formula, symmetry, case, theory, remark, result
gas-phase ion-pair formation e⁻ + PMe2(NCO) → PMe(NCO)⁺ + CH3⁻ + e⁻, -, -, CCSD(T)//ωB97X-D3(BJ), not checked against measurements, thermochemical threshold energy at 0 K 10.83 eV
"hydrogen-covered Si(001)-(2×1) surface, apart from the reaction site, with one carbon atom in the nearest equivalent top-layer site that has no bond to the reaction site", -, "reaction SiH2Cl2(g) → SiH2Cl* + Cl* (dissociative adsorption) at the two atoms of one dimer (bare Si and bare Si), 2.36 nm² surface cell", HSE06-D3(BJ)//r2SCAN+rVV10 with a CCSD(T) cluster correction, r2SCAN+rVV10 missed its lab check on barriers, activation barrier (from the adsorbed state) 0.29 eV; transition-state energy (relative to the separated reactants) -0.21 eV; reverse barrier 2.17 eV; overall barrier (largest rise from any state to a later one) 0.29 eV
Σ33 (554)[1-10] symmetric tilt grain boundary in bcc Ta, -, -, LAK + Landauer transport, the same calculation in r2SCAN missed its lab check, specific resistance 0.709 fΩ m²; mean electron reflection probability 53.7 %; Landauer conductance per area 0.7568 ×10¹⁵ S/m²
Li2Pt, "P6/mmm, #191", -, TASK, not checked against measurements; the lattice has imaginary phonons at 295 K in one or more functionals, Fermi surface area summed over both spins 22.6 Å⁻²; mean Fermi velocity 10.8 ×10⁵ m/s; density of states at the Fermi level 0.191 states/(eV atom)
wurtzite-structure GaN with 33.3% of its cation sites occupied by Gd, -, "(0001) film, -3% biaxial strain, one Ga32Gd16N48 SQS", HSE06 on r2SCAN+rVV10 geometries, this method missed its lab check; 4f levels left out, calculated band gap (counting any defect levels) 2.94 eV
first transition state in the aqueous cleavage of the Ge-Si bond of Ge(SiH3)(OH)2-SiH3 (a cluster model of SiGe) by HF2⁻ with NH4⁺, -, "3 further explicit waters, etchant at 1 mol/L, its parts already together, associative path; at this point: Ge-F forms", ωB97M-V/SMD//B3LYP-D4, -, Ge-Si Wiberg bond order (bond to the leaving group) 0.94; intrinsic atomic orbital charge on the central Ge 0.85 e; intrinsic atomic orbital charge on the leaving Si 0.41 e; Ge-F Wiberg bond order (forming bond) 0.07
lithium aluminide (LiAl), "Fd-3m, #227", "randomly distributed Li vacancies, 12% of Li sites, equivalent to 6.2 per 100 total lattice sites", DFT (PBEsol), -, shortest distance from Li to the nearest Li 2.70 Å; shortest distance from Li to the nearest Al 2.63 Å; shortest distance from Al to the nearest Al 2.63 Å
perovskite phase of PbSnO3, -, "unstressed R3c structure, pseudo-cubic axes ordered a ≤ b ≤ c", DFT-LDA, "not checked against measurements; the cell is polar, so this may be a frozen ferroelectric's response", ionic polarization from formal charges 31.0 μC/cm²
TiBr4 on Ru(0001)-(1×1)-H with H in fcc hollow sites, -, "molecular adsorption, coverage 0.99 nm⁻²", r2SCAN+rVV10, -, shortest nonbonded distance from adsorbate Br to surface Ru 3.94 Å; largest change in Br-Ti bond length on adsorption 0.005 Å
alpha-quartz silica, -, "(Mg_Si + N_O) complex, charge +2, spin 1/2, about C1 symmetry, nucleus: O with 1 N at 1.31 Å and 1 Si at 1.69 Å, 1.31 Å from the atom with the most spin", DD-PBE0 on HSE06 geometries, -, isotropic ¹⁷O hyperfine coupling a -48.3 MHz; axial ¹⁷O hyperfine coupling b (A∥ = a + 2b) -23.1 MHz; quadrupole coupling eQVzz/h of ¹⁷O -12.2 MHz; net spin on the atom (in its Voronoi cell) 0.117 electrons
amorphous InGaZnO4, -, "Ga atom (bonded to 5 O; 2.81 Å from the defect) at an O vacancy (charge 0; the missing O was bonded to 1 In, 1 Ga and 1 Zn; nearest metals Ga at 1.8 Å, In at 2.1 Å, Zn at 2.4 Å, Ga at 2.8 Å and Ga at 3.2 Å)", r2SCAN meta-GGA, not checked against measurements; a learned potential made the glass; it may ionize in a larger cell; with the core hole its sign may differ, initial-state Ga 1s binding-energy shift (relative to its element's mean in the defect-free film) 0.16 eV; initial-state Ga 1s binding-energy shift (relative to the same atom without the defect) 0.05 eV
saturated AlN(10-10) with one Al–NH2 bond per topmost Al and one N–H bond per topmost N, -, "band of the bend of NH bonded to three Al (2 modes per cell) at the reacting site after the step N-H* + Hf(NEtMe)4 → N-Hf(NEtMe)3* + HNEtMe, cell area 0.9 nm²", r2SCAN+rVV10, noisy force constants; the product may have lower forms, harmonic wavenumber (intensity-weighted mean) 1045 cm-1; harmonic wavenumber with D in place of H 797 cm-1
Sn_6 on clean Si(100)-p(2×2) with buckled dimers, -, "most stable cluster geometry obtained, surface reaction not included", rev-vdW-DF2, "the same calculation in r2SCAN+rVV10 missed its lab check; may include a change of the surface itself; a larger cell may hold a lower, longer shape; the flat form isn't level", binding energy per atom against isolated adatoms (positive if bound) 0.46 eV; energy to detach one atom as an isolated adatom 0.07 eV
splitting of surface-bound NbCl into adsorbed niobium and chlorine atoms on Si-terminated NbSi2(10-12), -, -, harmonic transition-state theory on rev-vdW-DF2, this method missed its lab check on barriers; the surface itself rearranges, "log10 of the backward rate constant in s⁻¹ (300 °C, per site at unit coverages) 9.3"
the gas-phase dissociative ionization e⁻ + Ru(EtCp)Me(CO)2 → Ru(EtCp)Me(CO) + CO⁺ + 2 e⁻, -, -, B2GP-PLYP-D3(BJ)//ωB97X-D3(BJ), not checked against measurements, thermochemical threshold energy at 0 K 16.32 eV
layered hexagonal (held flat) Al0.75Sc0.25N with Ca on 2.08% of the cation sites and Zr on 2.08% of the cation sites, -, "stress-free, one quasi-random Al34Sc12ZrCaN48 cell", HSE06 on r2SCAN+rVV10 geometries, not checked against measurements, highest filled level relative to the wurtzite phase's (aligned at the anions) 1.15 eV; lowest empty level relative to the wurtzite phase's (aligned at the anions) -0.48 eV
amorphous In-Ga-Zn oxide (In:Ga:Zn = 2:2:1), -, "O atom (neighbours Ga at 1.85 Å (which has 4 O), Ga at 1.85 Å (4 O), In at 2.15 Å (5 O)), defect-free, quenched sample 4", r2SCAN meta-GGA, not checked against measurements; a learned potential made the glass, initial-state O 1s binding-energy shift (relative to its element's mean in the defect-free film) 0.15 eV
dissociative electron attachment to gas-phase HfFCl2 yielding HfCl2⁻ + F, -, -, B2GP-PLYP-D3(BJ)//ωB97X-D3(BJ), not checked against measurements, thermochemical threshold energy at 0 K 5.45 eV
fluorinated β-Ga2O3 (010) surface with an F coverage of 11.6 nm⁻², -, "reaction Ga* + 3 F* + 3 CH4(g) → Ga vacancy + Ga(CH3)3(g) + 3 HF(g) at a top Ga atom (originally bonded to 3 F and 2 O), 1.37 nm² surface cell", ωB97M-V//r2SCAN+rVV10, "r2SCAN+rVV10 missed its lab check on which materials etch; the surface is metastable, as it has a lower form", overall reaction energy per atom removed 7.71 eV
klockmannite copper(II) selenide, "P6_3/mmc, #194", geometry optimized at the r²SCAN level, r2SCAN+SOC + Boltzmann transport with a constant relaxation time, the same calculation in r2SCAN missed its lab check on Hall coefficients for a constant mean free path; so anisotropic that a polycrystal's value can lie far from the mean, ordinary weak-field Hall coefficient at 295 K (negative if electron-like) (field along a) 3.99 ×10⁻¹⁰ m³/C; ordinary weak-field Hall coefficient at 295 K (negative if electron-like) (field along c) 7.70 ×10⁻¹⁰ m³/C; ordinary weak-field Hall coefficient at 295 K (negative if electron-like) (averaged over directions) 5.22 ×10⁻¹⁰ m³/C
"Cu(110) slab, initially bare, with F surface coverage of 22.3 atoms per square nanometre", -, "removal of one surface atom as CuF(g), 0.72 nm² surface cell", rev-vdW-DF2//r2SCAN+rVV10, "not checked against measurements; a rebuilt layer, which a real surface needn't reach; an upper bound", "removal energy (at the easiest site found, with any ligands taken from the surface) 2.64 eV"
amorphous In-Ga-Zn oxide (In:Ga:Zn = 1:3:2), -, "Ga atom (bonded to 4 O; 3.24 Å from the defect) at an O vacancy holding one H (charge -1; as H on metal; the missing O was bonded to 1 In, 1 Ga and 1 Zn; nearest metals Zn at 1.5 Å, Ga at 1.6 Å, In at 2.4 Å, Ga at 3.1 Å and Zn at 3.3 Å)", r2SCAN meta-GGA, "not checked against measurements; a learned potential made the glass; the structure isn't a minimum in HSE06; metals trap two of the electrons, and in HSE06 such forms are almost never as stable as charge +1; without the cell's charged background, about 0.2 eV higher per unit of positive charge; with the core hole its sign may differ", initial-state Ga 1s binding-energy shift (relative to its element's mean in the defect-free film) -0.29 eV; initial-state Ga 1s binding-energy shift (relative to the same atom without the defect) -0.23 eV
nickel monosilicide (NiSi), "Pnma, #62", "vacancy-assisted aluminum migration, at a Si lattice site with a paired Si vacancy, cell axes ordered b < a < c", optB86b-vdW on r2SCAN geometries, the same calculation in r2SCAN missed its lab check; an upper bound, activation energy of diffusion at a fixed vacancy concentration 1.48 eV
"Si-O cleavage in Si(OH)3-OPO(OH)2 (cluster model of PSG, etchant: HF, solvent: water)", -, "1 M etchant, 3 more waters treated explicitly, associative channel, distinct from the lowest-lying path found", ωB97M-V/C-PCM//B3LYP-D4, this method missed its lab check, Gibbs energy barrier at 25 °C (largest rise from the reactants or any minimum reached first) 45.6 kJ/mol
gaseous SnOI2, -, name: diiodooxotin, ωB97M-V without VV10//ωB97X-D3(BJ), -, dipole moment 3.84 D
gaseous Cu(acac)(CNMe), -, "CNMe: methyl isocyanide, acac: acetylacetonato", PBE0-D3(BJ), -, Cu-O distance (centre to ligand) 1.949 Å; Cu-C distance (centre to ligand) 1.789 Å; intrinsic atomic orbital charge on the central Cu 0.79 e; Bader charge on the central Cu 0.74 e
reaction PtCl2(CO)2* + Si* → PtCl(CO)2* + SiCl* on Si-terminated PtSi(011) (axes b < a < c), -, -, r2SCAN+rVV10//rev-vdW-DF2, this method puts whole depositions too far uphill; a pose with a barely broken bond is lower; a bond is so stretched that an adsorbate may be little more than its pieces, reaction energy (each species adsorbed separately) -1.00 eV
monoclinic zirconia, "P2_1/c, #14", "Te_O, oxygen site having 4 zirconium neighbours, mean distance 2.21 Å, excess of spin-up over spin-down worth 0 μB at charge +6 and 1 μB at charge +5", r2SCAN + one-dimensional multiphonon theory with HSE06 coupling, "it has rearranged away from the named sites; one charge is never the lowest (negative U); an unsure charge correction; one vibration describes it poorly; other routes probably dominate; such values missed their lab check badly, and real capture can be far faster", direct multiphonon capture cross-section at 300 K (electron capture at charge +6) 2.7e-19 cm²
amorphous In-Zn oxide (In:Zn = 1:1), -, "O atom (bonded to 4 In; 3.19 Å from the defect) at interstitial H (charge -1; as a hydroxyl; nearest metals In at 2.6 Å, Zn at 2.6 Å, In at 2.6 Å, Zn at 2.7 Å and In at 2.9 Å)", r2SCAN meta-GGA, "such values missed their lab check; a learned potential made the glass; it may ionize in a larger cell; metals trap two of the electrons, and in HSE06 such forms are almost never as stable as charge +1", quadrupole coupling C_Q of ¹⁷O -2.63 MHz; field-gradient asymmetry η 0.52
pristine (001) facet of m-HfO2, -, "Cl atom (in Cl3Ti; bonded to Ti, and to Hf of the surface) of reacted TiCl4 (split into Cl3Ti (on Hf and O) and Cl (on Hf)), adsorbed at an areal density of 0.95/nm²", PBEsol ΔSCF on r2SCAN+rVV10 geometries, "its lab check passed, but had no case like this; the surface is metastable, as it has a lower form; other products may be lower", "core-level Cl 2p3/2 binding energy (from the vacuum level of the adsorbate-free surface, calibrated to one measured line) 204.58 eV"
the gas-phase dissociative ionization e⁻ + In(SiCl3)Cl2 → In(SiCl3)Cl + Cl⁺ + 2 e⁻, -, -, ωB97M-V//ωB97X-D3(BJ), not checked against measurements, thermochemical threshold energy at 0 K 16.82 eV
gas-phase dissociation Ge(OH)(OtBu) → Ge(OH) + OtBu, -, -, B2GP-PLYP-D3(BJ)//ωB97X-D3(BJ), not checked against measurements, bond dissociation energy at 0 K 4.13 eV